formula	symmetry	method	result
LuCrOS2	C2/m	r2SCAN	distance between the nearest chromium and oxygen atoms 1.98 Å; distance between the nearest lutetium and oxygen atoms 2.21 Å; distance between the nearest chromium and sulfur atoms 2.39 Å
In$_3$Sc$_5$	Cmmm	r2SCAN	distance between the nearest scandium and indium atoms 2.99 Å; first-neighbor distance r(Sc–Sc) 3.12 Å
Cl$_{11}$FeLa$_6$	C2/m	r²SCAN+rVV10	distance between the nearest lanthanum and iron atoms 2.40 Å; distance between the nearest lanthanum and chlorine atoms 2.90 Å
Ir$_2$Mg$_5$	P6$_3$/mmc	r2SCAN	distance between the nearest magnesium and iridium atoms 2.58 Å
CrAmO6	C2	r²SCAN+rVV10	distance between the nearest chromium and oxygen atoms 1.64 Å; distance between the nearest americium and oxygen atoms 1.73 Å
Y₂SnAs	R3̄m, no. 166	r²SCAN+rVV10	distance between the nearest yttrium and arsenic atoms 2.86 Å; distance between the nearest yttrium and tin atoms 3.16 Å
SrYRu2Si2	P4mm	r2SCAN	distance between the nearest ruthenium and silicon atoms 2.41 Å; distance between the nearest yttrium and ruthenium atoms 2.90 Å; distance between the nearest strontium and ruthenium atoms 3.26 Å
Pd$_5$Sr$_2$Zn$_4$	Fmmm	r2SCAN	distance between the nearest palladium and zinc atoms 2.50 Å; distance between the nearest strontium and zinc atoms 3.28 Å
Ga$_2$La$_6$NO	Fm$\bar{3}$m	r²SCAN+rVV10	distance between the nearest lanthanum and nitrogen atoms 2.49 Å; distance between the nearest lanthanum and oxygen atoms 2.53 Å; distance between the nearest lanthanum and gallium atoms 3.55 Å
Ba2CoMoO6	Fm-3m	r²SCAN+U	distance between the nearest molybdenum and oxygen atoms 1.93 Å; distance between the nearest cobalt and oxygen atoms 2.13 Å; distance between the nearest barium and oxygen atoms 2.87 Å
Sc4CN	P2/m	r2SCAN	distance between the nearest scandium and carbon atoms 2.26 Å
ZnFeF$_5$·2H$_2$O	Imma	r²SCAN+U	distance between the nearest oxygen and hydrogen atoms 0.97 Å; distance between the nearest hydrogen and fluorine atoms 1.84 Å; distance between the nearest iron and fluorine atoms 1.93 Å; distance between the nearest zinc and oxygen atoms 2.02 Å
Cr$_2$Ir$_9$Ru	P4/mmm	r2SCAN	distance between the nearest chromium and iridium atoms 2.67 Å; first-neighbor distance r(Ir–Ir) 2.70 Å; distance between the nearest ruthenium and iridium atoms 2.70 Å
As$_2$Hf$_3$Sb$_2$Ti	P3m1	r2SCAN	distance between the nearest titanium and arsenic atoms 2.57 Å; distance between the nearest hafnium and arsenic atoms 2.66 Å; distance between the nearest titanium and antimony atoms 2.84 Å; distance between the nearest hafnium and antimony atoms 2.92 Å
Ba$_2$In$_3$Pd$_5$	Ibam	r2SCAN	distance between the nearest palladium and indium atoms 2.67 Å; distance between the nearest barium and palladium atoms 3.36 Å
Ba3Rh4Cu2	C2/m	r2SCAN	first-neighbor distance r(Rh–Rh) 2.54 Å; distance between the nearest rhodium and copper atoms 2.57 Å; distance between the nearest barium and rhodium atoms 2.93 Å; distance between the nearest barium and copper atoms 3.20 Å
LiMn$_2$O$_6$Sn	P1	r²SCAN+U	distance between the nearest manganese and oxygen atoms 1.85 Å; distance between the nearest tin and oxygen atoms 2.00 Å; distance between the nearest lithium and oxygen atoms 2.02 Å
CaGePd$_2$Si	I4mm	r2SCAN	distance between the nearest palladium and silicon atoms 2.43 Å; distance between the nearest germanium and silicon atoms 2.44 Å; distance between the nearest calcium and germanium atoms 3.22 Å
LiNaPuS$_3$	P2$_1$/m	r2SCAN	distance between the nearest lithium and sulfur atoms 2.56 Å; distance between the nearest plutonium and sulfur atoms 2.57 Å; distance between the nearest sodium and sulfur atoms 2.81 Å
Cu2NiBS4	I-4	r2SCAN	distance between the nearest boron and sulfur atoms 1.93 Å; distance between the nearest nickel and sulfur atoms 2.21 Å; distance between the nearest copper and sulfur atoms 2.25 Å
BiCl$_6$Rb$_3$	P2$_1$/c	r²SCAN+rVV10	distance between the nearest bismuth and chlorine atoms 2.71 Å; distance between the nearest rubidium and chlorine atoms 3.16 Å
AgAlAu$_6$Sr$_2$	C2/m	r2SCAN	distance between the nearest gold and aluminum atoms 2.54 Å; distance between the nearest silver and gold atoms 2.77 Å; distance between the nearest strontium and gold atoms 3.24 Å
HfMnSb	Pnma	r2SCAN	distance between the nearest manganese and antimony atoms 2.65 Å; distance between the nearest hafnium and antimony atoms 2.90 Å
Bi$_2$MnO$_6$Tl	P1	r²SCAN+U	distance between the nearest manganese and oxygen atoms 1.93 Å; distance between the nearest thallium and oxygen atoms 2.15 Å; distance between the nearest bismuth and oxygen atoms 2.18 Å
Ba$_3$Cu$_2$P$_4$	C2/m	r2SCAN	distance between the nearest copper and phosphorus atoms 2.31 Å; distance between the nearest barium and copper atoms 3.26 Å; distance between the nearest barium and phosphorus atoms 3.28 Å
Al$_3$La$_2$Sn$_3$	Pmmm	r2SCAN	first-neighbor distance r(Al–Al) 3.09 Å; distance between the nearest aluminum and tin atoms 3.09 Å; first-neighbor distance r(Sn–Sn) 3.24 Å; distance between the nearest lanthanum and aluminum atoms 3.25 Å
K2MoI2Cl4	C2/m	r²SCAN+U+rVV10	distance between the nearest molybdenum and chlorine atoms 2.38 Å; distance between the nearest molybdenum and iodine atoms 2.81 Å; distance between the nearest potassium and chlorine atoms 3.28 Å
C$_{16}$H$_{12}$F$_5$NO$_2$	P2$_1$	r²SCAN+rVV10	distance between the nearest hydrogen and nitrogen atoms 1.02 Å; distance between the nearest carbon and hydrogen atoms 1.08 Å; distance between the nearest carbon and oxygen atoms 1.23 Å; distance between the nearest carbon and fluorine atoms 1.33 Å; first-neighbor distance r(C–C) 1.38 Å
CsLi2SeBr	I4mm	r²SCAN+rVV10	distance between the nearest lithium and selenium atoms 2.48 Å; distance between the nearest lithium and bromine atoms 2.67 Å; distance between the nearest cesium and selenium atoms 3.71 Å
Li$_2$N$_5$Ta$_3$	C2/m	r2SCAN	distance between the nearest tantalum and nitrogen atoms 2.06 Å; distance between the nearest lithium and nitrogen atoms 2.09 Å
AgGa$_2$Pd$_8$	C2/m	r2SCAN	distance between the nearest palladium and gallium atoms 2.51 Å; distance between the nearest palladium and silver atoms 2.66 Å
Mg5Ag4Ga	P4/mmm	r2SCAN	distance between the nearest magnesium and silver atoms 2.86 Å; distance between the nearest magnesium and gallium atoms 2.88 Å